{"formula": "Cd2SeTe", "sg": "R3m", "case": "+3% biaxial strain in the (0001) plane", "xc": "PBEsol", "volume per atom [Å³ per atom]": 32.2}
{"formula": "Cd3Hg2ZnTe6", "sg": "P3m1", "xc": "PET-MAD-S 1.6 (machine-learned potential)", "volume per atom [Å³ per atom]": 34.2}